DFT results

When a surface Pt atom (bonded to 9 Pt, and to Co of the adsorbate; level with the adsorbate-free surface's top heavy atom) beside the adsorbed product of the step CoCp(CO)2 → Co(C5H5)(CO)* + CO* on bare Pt(111) (coverage 0.94 per nm²) is calculated with RPBE ΔSCF on r2SCAN+rVV10 geometries (remark: its lab check passed, but had no case like this; not fully relaxed in its magnetic state; the product may have lower forms), the binding energy of the Pt 4f7/2 photoemission line (zero at the Fermi level, calibrated using one measured line) is 71.07 eV and the Pt 4f7/2 chemical shift referenced to the substrate's own Pt 4f7/2 line is 0.01 eV.